First-principles data

| Compound | Symmetry | Method | Result |
|---|---|---|---|
| TiPd2Pt | P4/mmm | DFT-r2SCAN | N_3d(E_F) of Ti in states/(eV·Ti atom) 0.61; N_4d(E_F) of Pd in states/(eV·Pd atom) 0.058; N_5d(E_F) of Pt in states/(eV·Pt atom) 0.052 |
| Ba₄GeSI₂ | P2/m, no. 10 | r2SCAN+rVV10 | N_5d(E_F) of Ba in states/(eV·Ba atom) 0.067; N_4s(E_F) of Ge in states/(eV·Ge atom) 0.00; N_4p(E_F) of Ge in states/(eV·Ge atom) 0.20; N_3p(E_F) of S in states/(eV·S atom) 0.00; N_5p(E_F) of I in states/(eV·I atom) 0.003 |